Calculated properties

Lu-doped wurtzite GaN with Lu on 16.7% of cation sites, (0001) film at +3% biaxial strain, one quasi-random Ga40Lu8N48 cell, lowest unconstrained path found for polarization reversal in 48 formula units by r2SCAN+rVV10 (remark: not checked against measurements) → barrier height for polarization switching 80.5 meV per formula unit
fluorinated wurtzite ZnO(10-10), with 11.9 F per nm², reaction Zn(N2H4)* + N2H4(g) → Zn(N2H4)2* at a top Zn atom (originally bonded to 4 F and 1 O), 1.34 nm² cell by RPBE//r2SCAN+rVV10 (remark: not checked against measurements; a state may be metastable; the surface is metastable, as it has a lower form) → reaction energy for uptake of the ligand -0.60 eV
the reaction HCOO* → CO2* + H* on Ir(111) precovered with 13.6 F per nm², 1.03 nm² cell by r2SCAN+rVV10//rev-vdW-DF2 (remark: the same calculation in rev-vdW-DF2 missed its lab check on clean surfaces' barriers; the barrier may be too high, as the path starts above the reactants' lowest state; the saddle is mainly another motion than the bond's breaking; it binds differently on the clean surface) → change in apparent activation energy relative to the clean surface, both measured from the gas phase 0.49 eV
amorphous InGaZnO_x (In/Ga/Zn molar ratio 1/4/1), Ga atom (bonded to 6 O; 2.80 Å from the defect) at interstitial H (charge -1; as a hydroxyl; nearest metals Ga at 2.4 Å, Ga at 2.4 Å, Ga at 2.4 Å, Ga at 2.5 Å and Ga at 2.8 Å) by HSE06 on r2SCAN geometries (remark: such values missed their lab check; a learned potential made the glass; it may ionize in a larger cell; metals trap two of the electrons, and in HSE06 such forms are almost never as stable as charge +1) → quadrupole interaction constant C_Q of the ⁷¹Ga nucleus -14.9 MHz
CH3CHC(O)CCHC adsorbed on Mo(110) by rev-vdW-DF2 → minimum adsorbate–surface C–Mo distance 2.07 Å, minimum adsorbate–surface O–Mo distance 2.14 Å, maximum C–C bond distance in the adsorbate 1.51 Å, C–O bond length in the adsorbate 1.38 Å
cubic Al2Y (Fd-3m), randomly distributed Y_Al substitutional defects, 5.9 per 100 lattice sites, or 9% of the Al sites by PBEsol → root-mean-square displacement of atoms from their ideal lattice positions 0.11 Å, largest principal strain against the perfect crystal at equal volume (in any cell, uncertain by up to 2 points) 0.3 %
polar Pca2₁ phase of HfO2 with 6.25 cat.% La and 3.12 cat.% Mo, stress-free, one quasi-random Hf29La2MoO64 cell, uniform polarization reversal with the polar and spacer layers swapping roles by HSE06 on r2SCAN+rVV10 geometries (remark: not checked against measurements; may be too low, as this method's own top may lie elsewhere; another path to the same state is lower) → barrier height for polarization switching 34.0 meV per formula unit
bare amorphous InGaZnO4, O atom (bonded to C, and to Ga of the surface) of intact adsorbed CO2, coverage 0.86 per nm² by HSE06 ΔSCF on r2SCAN+rVV10 geometries (remark: not checked against measurements; one small patch, and a learned potential made the glass; a bond of the surface opens) → O 1s core-level shift with respect to C-bound O in gaseous CO2 -3.30 eV